rearranged form of amorphous HfO2 with F, then modified (added HF: 0.8 per nm²), recoil ejection of H from the surface, one trajectory with 7.959 eV imparted along the outward normal to H lying 2.64 Å below the uppermost atom and held to the surface by 1 H-O bond, 1.19 nm² surface cell at 0 K by r2SCAN molecular dynamics (remark: a learned potential made the glass) → force on H at 16.8 fs (positive back toward the surface) 0.77 eV/Å, force on H at 23.24 fs (positive back toward the surface) 0.14 eV/Å, force on H at 29.98 fs (positive back toward the surface) 0.02 eV/Å
splitting of surface-bound SiH3N(CH3)2 into surface-bound SiH2N(CH3)2 and H on the Ni/Si-terminated (111) face of NiSi already carrying 8.6 CO adsorbates per square nanometer, periodic surface cell of 1.16 square nanometres by harmonic transition-state theory on RPBE//rev-vdW-DF2 (remark: the barrier may be too high, as the path starts above the reactants' lowest state; the surface itself rearranges; the layer rearranges into a higher form than its reference, and a lower one may exist; may be too fast, as any rise to the separated fragments isn't counted) → decadic logarithm of the reactive sticking coefficient at 300 °C in the absence of blocking by the layer -18.7
Ti5Si3 (P63/mcm), Mn5Si3-type structure, in tension along [0001], other stresses relaxed by r2SCAN meta-GGA (remark: run without spin, though a magnetic state lies lower at the highest stress; past the first instability in r2SCAN) → strain energy at 10% tensile strain 103.5 meV per atom, strain energy at 12.5% tensile strain 152.2 meV per atom, strain energy at 15% tensile strain 205.8 meV per atom, strain energy at 17.5% tensile strain 262.5 meV per atom, strain energy at 20% tensile strain 320.7 meV per atom, strain energy at 22.5% tensile strain 379.3 meV per atom
hexagonal boron nitride, H interstitial neighboring a C substitutional on N, at the measured lattice, charge 0, atom: B with 2 N at 1.44 Å and 1 C at 1.52 Å, 1.5 Å from the defect by HSE06 ΔSCF on r2SCAN geometries (remark: such values missed their lab check, which had only other elements) → B 1s core-level shift relative to the perfect crystal -0.77 eV
Si-Si back-bond oxidation of edge SiH2-Si on an H-saturated Si10 cluster mimicking a (100) silicon face, by H2O2 and F⁻ in water, 3 extra waters included explicitly, relative to the preassociated etchant at 1 M, multistep oxidation path by ωB97M-V/C-PCM//B3LYP-D4 (remark: this method missed its lab check; the change with temperature is unreliable) → log10 of the per-bond transition state theory rate in s⁻¹ at 80 °C with 1 M preformed etchant complex -2.5
GaN (gallium nitride), Li interstitial neighboring a Fe substitutional on Ga, charge +1, spin 5/2, about Cs symmetry, nucleus: Ga with 4 N at 1.94 to 1.95 Å, 3.19 Å from the atom with the most spin, mean of 2 alike, the lower in isotropic coupling's size of 2 such by DD-PBE0 on HSE06 geometries (remark: the isotropic part lacks core polarization) → Fermi contact term for ⁶⁹Ga 6.70 MHz, b(⁶⁹Ga) (axial hf term, A∥ = a + 2b) 1.08 MHz
N_1 on Re(0001) by transition-state theory on PBEsol with r2SCAN+rVV10's prefactor (remark: the same calculation in r2SCAN+rVV10 missed its lab check on barriers) → adatom hop rate per path along the easy diffusion direction at 25 °C 240 s⁻¹, adatom hop rate per path along the easy diffusion direction at 100 °C 32000 s⁻¹, adatom hop rate per path along the easy diffusion direction at 250 °C 8.7e+06 s⁻¹, adatom hop rate per path along the easy diffusion direction at 400 °C 2e+08 s⁻¹
TaN (tantalum nitride) (P-6m2, #187), Fe interstitial by PBEsol on r2SCAN geometries (remark: not checked against measurements) → solution energy of Fe relative to bulk Fe 6.74 eV